At the PBEsol level, Si: silicon with 1 C, 2 O and 2 H added, structure 85989d shows an energy relative to the initial configuration of -5.56 eV.